| compound | system | theory | remark | result |
|---|---|---|---|---|
| thermal ALD cycle RuF₅ → purge → Al(CH₃)₃ → purge for RuAl on the Al-terminated (100) surface of RuAl | doses: 10 Pa for 2 s then 100 Pa for 10 s, with 5 s purges | a mean-field microkinetic model on optB88-vdW//rev-vdW-DF2 (worse than guessing on published processes) | this model missed its lab check; saturation is unsure, as dense layers rebuild the surface; self-limited growth; the amount may depend on the film's assumed reach | net Al loading per cycle at T = 300 °C 3.8 atoms/nm²; net Ru loading per cycle at T = 300 °C 2.9 atoms/nm² |
| thermal ALD of Al3Sc on Al/Sc-terminated Al3Sc(111) from ScCp3, then AlH(CH3)2 | doses: 10 Pa for 2 s then 100 Pa for 10 s, with 5 s purges | a mean-field microkinetic model on r²SCAN+rVV10//rev-vdW-DF2 (worse than guessing on published processes) | this model missed its lab check; the precursor already loosens a ligand as it lands; the model has no sink for the precursor's carbon, so any that stays limits growth; no growth of Al3Sc, with solid Al4C3 favoured; that may be false, as this functional puts deposition too far uphill | net Al loading per cycle at T = 100 °C 0.00 atoms/nm²; net Sc loading per cycle at T = 100 °C 0.00 atoms/nm² |
| thermal ALD of CoAl on Al/Co-terminated CoAl(110) from CoCp(CO)2, then Al(N(CH3)2)3, then H2 | doses: 10 Pa for 2 s then 100 Pa for 10 s then 100 Pa for 10 s, with 5 s purges | a mean-field microkinetic model on r²SCAN+rVV10//rev-vdW-DF2 (worse than guessing on published processes) | this model missed its lab check; the model has no sink for the precursor's carbon, so any that stays limits growth; the slab's lower magnetic state isn't used; no growth of CoAl; that may be false, as this functional puts deposition too far uphill | net Al loading per cycle at T = 300 °C 0.00 atoms/nm²; net Co loading per cycle at T = 300 °C 0.00 atoms/nm² |
| thermal ALD of Al3Ti on Al-terminated Al3Ti(110) from TiCpCl3, then AlH3(N(CH3)3) | doses: 10 Pa for 2 s then 100 Pa for 10 s, with 5 s purges | a mean-field microkinetic model on rev-vdW-DF2 (worse than guessing on published processes) | this model missed its lab check; the model has no sink for the precursor's carbon, so any that stays limits growth; the cycles deposit an excess of the co-reactant's metal; the co-reactant alone keeps depositing its own metal | net Al loading per cycle at T = 100 °C 600000 atoms/nm²; net Ti loading per cycle at T = 100 °C 0.00 atoms/nm²; net Al loading per cycle at T = 200 °C 1.2e+07 atoms/nm²; net Ti loading per cycle at T = 200 °C 0.00 atoms/nm²; net Al loading per cycle at T = 300 °C 1.2e+07 atoms/nm²; net Ti loading per cycle at T = 300 °C 0.00 atoms/nm² |